{"compound": "monoclinic CrF6Li2", "space_group": "P21/c", "method": "r2SCAN+U", "avg. spin mag. moment per Cr (own + induced) [μ_B]": 2}
{"compound": "orthorhombic NiO4SiZn", "space_group": "Cmcm", "method": "r2SCAN+U", "avg. spin mag. moment per Ni (own + induced) [μ_B]": 2}
{"compound": "BiVSbO6", "space_group": "C2/c", "method": "r2SCAN+U", "avg. spin mag. moment per V (own + induced) [μ_B]": 1}
{"compound": "cubic Fe3InO12Sr4", "space_group": "Im-3m", "method": "DFT (r2SCAN)", "avg. spin mag. moment per Fe (own + induced) [μ_B]": 3.65}
{"compound": "YMoF6", "space_group": "R-3", "method": "r2SCAN+U", "avg. spin mag. moment per Mo (own + induced) [μ_B]": 3}
{"compound": "cubic Cl6Rb2Tc", "space_group": "Fm-3m", "method": "r2SCAN+rVV10", "avg. spin mag. moment per Tc (own + induced) [μ_B]": 3}
{"compound": "AgF2", "space_group": "Cmce", "method": "DFT (r2SCAN)", "avg. spin mag. moment per Ag (own + induced) [μ_B]": 0.70}
{"compound": "triclinic C14H14N2NiO5S2", "space_group": "P-1", "method": "r2SCAN+rVV10", "avg. spin mag. moment per Ni (own + induced) [μ_B]": 2}
{"compound": "triclinic MnN3Sr2", "space_group": "P-1", "method": "DFT (r2SCAN)", "avg. spin mag. moment per Mn (own + induced) [μ_B]": 1.27}
{"compound": "LaMnC", "space_group": "P4/nmm", "method": "DFT (r2SCAN)", "avg. spin mag. moment per Mn (own + induced) [μ_B]": 1.72}
{"compound": "tetragonal Cu2EuS4Si", "space_group": "I-42m", "method": "r2SCAN+U", "avg. spin mag. moment per Eu (own + induced) [μ_B]": 6.99}
{"compound": "LaCoZn2Ga", "space_group": "P4/mmm", "method": "DFT (r2SCAN)", "avg. spin mag. moment per Co (own + induced) [μ_B]": 0.87}
{"compound": "orthorhombic CoSiZr2", "space_group": "Amm2", "method": "DFT (r2SCAN)", "avg. spin mag. moment per Co (own + induced) [μ_B]": 1.2}
{"compound": "trigonal CaO6RuSn", "space_group": "P-31c", "method": "DFT (r2SCAN)", "avg. spin mag. moment per Ru (own + induced) [μ_B]": 1.98}
{"compound": "Zr2Co2In", "space_group": "P4/mbm", "method": "DFT (r2SCAN)", "avg. spin mag. moment per Co (own + induced) [μ_B]": 0.95}
{"compound": "monoclinic C10H8MnO6", "space_group": "C2/c", "method": "r2SCAN+rVV10", "avg. spin mag. moment per Mn (own + induced) [μ_B]": 5}
{"compound": "tetragonal CoGa2MnRh2Ti2", "space_group": "P-4m2", "method": "DFT (r2SCAN)", "avg. spin mag. moment per Mn (own + induced) [μ_B]": 3.3, "avg. spin mag. moment per Co (own + induced) [μ_B]": 1.63}
{"compound": "GdNi(SO4)(OH)3", "space_group": "Pnma", "method": "r2SCAN+U", "avg. spin mag. moment per Gd (own + induced) [μ_B]": 7, "avg. spin mag. moment per Ni (own + induced) [μ_B]": 2}
{"compound": "hexagonal Cs2O3Ru", "space_group": "P-62c", "method": "r2SCAN+rVV10", "avg. spin mag. moment per Ru (own + induced) [μ_B]": 2}
{"compound": "tetragonal O7RaSi2V", "space_group": "I4/mmm", "method": "r2SCAN+U", "avg. spin mag. moment per V (own + induced) [μ_B]": 1}
{"compound": "NaLa2RuO6", "space_group": "P21/c", "method": "DFT (r2SCAN)", "avg. spin mag. moment per Ru (own + induced) [μ_B]": 3}
{"compound": "orthorhombic CoNiV", "space_group": "Cmcm", "method": "DFT (r2SCAN)", "avg. spin mag. moment per Co (own + induced) [μ_B]": 1.11}
{"compound": "tetragonal CaCoGa", "space_group": "P4/nmm", "method": "DFT (r2SCAN)", "avg. spin mag. moment per Co (own + induced) [μ_B]": 1.17}
{"compound": "trigonal CoMgO6Te", "space_group": "P-31c", "method": "r2SCAN+U", "avg. spin mag. moment per Co (own + induced) [μ_B]": 1}
{"compound": "monoclinic BMnNaO3", "space_group": "C2/c", "method": "r2SCAN+U", "avg. spin mag. moment per Mn (own + induced) [μ_B]": 5}
{"compound": "orthorhombic Cl2Co2O5Sr3", "space_group": "Imm2", "method": "DFT (r2SCAN)", "avg. spin mag. moment per Co (own + induced) [μ_B]": 3.4}
{"compound": "monoclinic AsCl6Cu2", "space_group": "C2/c", "method": "DFT (r2SCAN)", "avg. spin mag. moment per Cu (own + induced) [μ_B]": 0.50}
{"compound": "orthorhombic CuO4Y2", "space_group": "Cmce", "method": "DFT (r2SCAN)", "avg. spin mag. moment per Cu (own + induced) [μ_B]": 0.64}
{"compound": "orthorhombic CrFeMgO4", "space_group": "Imma", "method": "DFT (r2SCAN)", "avg. spin mag. moment per Fe (own + induced) [μ_B]": 4.9, "avg. spin mag. moment per Cr (own + induced) [μ_B]": 2.92}
{"compound": "orthorhombic CoO3Rb2", "space_group": "Cmce", "method": "DFT (r2SCAN)", "avg. spin mag. moment per Co (own + induced) [μ_B]": 4.52}
{"compound": "FeGa2Cl8", "space_group": "C2/c", "method": "r2SCAN+U+rVV10", "avg. spin mag. moment per Fe (own + induced) [μ_B]": 4}
{"compound": "monoclinic O4RuSb", "space_group": "P21/c", "method": "DFT (r2SCAN)", "avg. spin mag. moment per Ru (own + induced) [μ_B]": 1}